Calculated properties

Q: What does RPBE//rev-vdW-DF2 give for F_ad on Mo(110) (remark: the same calculation in rev-vdW-DF2 missed its lab check on binding energies)?
A: The harmonic free energy of adsorption at 10 Pa and 200 °C is -3.60 eV, the harmonic free energy of adsorption at 10 Pa and 300 °C is -3.39 eV and the harmonic free energy of adsorption at 10 Pa and 400 °C is -3.18 eV.

Task: estimate the r²SCAN+rVV10//rev-vdW-DF2 result for Ru(dmbd)(CO)3 adsorbed on Ru(10-15) (dmbd: 2,3-dimethylbutadiene) (remark: the same calculation in rev-vdW-DF2 missed its lab check on binding energies).
Answer: harmonic free energy of adsorption at 10 Pa and 200 °C -3.15 eV, harmonic free energy of adsorption at 10 Pa and 300 °C -2.80 eV and harmonic free energy of adsorption at 10 Pa and 400 °C -2.46 eV

Task: estimate the rev-vdW-DF2 result for AlH2(Me-amd) adsorbed on Al-terminated RuAl(100) (Me-amd: N,N'-dimethylacetamidinate) (remark: this method missed its lab check on binding energies).
Answer: harmonic free energy of adsorption at 10 Pa and 200 °C -0.88 eV, harmonic free energy of adsorption at 10 Pa and 300 °C -0.56 eV and harmonic free energy of adsorption at 10 Pa and 400 °C -0.24 eV

Q: What does optB88-vdW//rev-vdW-DF2 give for SiH3OC(CH3)(CHC(CH3)(O)) adsorbed on Si-terminated IrSi(011) (axes b < a < c) (remark: the same calculation in rev-vdW-DF2 missed its lab check on binding energies; a lower, chelated state may have been missed)?
A: The harmonic free energy of adsorption at 10 Pa and 200 °C is -0.30 eV, the harmonic free energy of adsorption at 10 Pa and 300 °C is 0.02 eV and the harmonic free energy of adsorption at 10 Pa and 400 °C is 0.32 eV.

Q: What does optB88-vdW//rev-vdW-DF2 give for CH3CH2OH on the (111) surface of rhodium (remark: the same calculation in rev-vdW-DF2 missed its lab check on binding energies)?
A: The harmonic free energy of adsorption at 10 Pa and 200 °C is 0.39 eV, the harmonic free energy of adsorption at 10 Pa and 300 °C is 0.63 eV and the harmonic free energy of adsorption at 10 Pa and 400 °C is 0.87 eV.

Task: estimate the r²SCAN+rVV10//rev-vdW-DF2 result for CH3CHCHC(CH3)O(ads) on RhAl(110) with Al/Rh termination (remark: the same calculation in rev-vdW-DF2 missed its lab check on binding energies).
Answer: harmonic free energy of adsorption at 10 Pa and 200 °C -0.46 eV, harmonic free energy of adsorption at 10 Pa and 300 °C -0.16 eV and harmonic free energy of adsorption at 10 Pa and 400 °C 0.14 eV

Task: estimate the r²SCAN+rVV10//rev-vdW-DF2 result for SiHI3 on Si-terminated Mo5Si3(110) (remark: the same calculation in rev-vdW-DF2 missed its lab check on binding energies).
Answer: harmonic free energy of adsorption at 10 Pa and 200 °C 0.44 eV, harmonic free energy of adsorption at 10 Pa and 300 °C 0.71 eV and harmonic free energy of adsorption at 10 Pa and 400 °C 0.98 eV

Task: estimate the optB88-vdW//rev-vdW-DF2 result for Ta((CH3)3CN)(N(CH3)2)3 adsorbed on Si-terminated TaSi2(10-12) (remark: the same calculation in rev-vdW-DF2 missed its lab check on binding energies).
Answer: harmonic free energy of adsorption at 10 Pa and 200 °C -0.53 eV, harmonic free energy of adsorption at 10 Pa and 300 °C -0.16 eV and harmonic free energy of adsorption at 10 Pa and 400 °C 0.20 eV

Q: What does rev-vdW-DF2 give for SiCl2I2 adsorbed on Si-terminated ZrSi2(021) (axes c < a < b) (remark: this method missed its lab check on binding energies)?
A: The harmonic free energy of adsorption at 10 Pa and 200 °C is 0.48 eV, the harmonic free energy of adsorption at 10 Pa and 300 °C is 0.72 eV and the harmonic free energy of adsorption at 10 Pa and 400 °C is 0.97 eV.

Task: estimate the optB88-vdW//rev-vdW-DF2 result for SiCl2I2 adsorbed at the Ni-terminated (100) face of δ-Ni2Si, with axes b < a < c (remark: the same calculation in rev-vdW-DF2 missed its lab check on binding energies; some starts fell apart, so it may be short-lived).
Answer: harmonic free energy of adsorption at 10 Pa and 200 °C -0.36 eV, harmonic free energy of adsorption at 10 Pa and 300 °C -0.09 eV and harmonic free energy of adsorption at 10 Pa and 400 °C 0.18 eV

Q: What does r²SCAN+rVV10//rev-vdW-DF2 give for NO adsorbed on an aluminum-terminated γ-TiAl(110) slab (remark: the same calculation in rev-vdW-DF2 missed its lab check on binding energies; the slab's lower magnetic state isn't used)?
A: The harmonic free energy of adsorption at 10 Pa and 200 °C is -2.61 eV, the harmonic free energy of adsorption at 10 Pa and 300 °C is -2.35 eV and the harmonic free energy of adsorption at 10 Pa and 400 °C is -2.09 eV.

Task: estimate the optB88-vdW//rev-vdW-DF2 result for SiBr3I on Si-terminated NbSi2(10-12) (remark: the same calculation in rev-vdW-DF2 missed its lab check on binding energies).
Answer: harmonic free energy of adsorption at 10 Pa and 200 °C 0.58 eV, harmonic free energy of adsorption at 10 Pa and 300 °C 0.84 eV and harmonic free energy of adsorption at 10 Pa and 400 °C 1.10 eV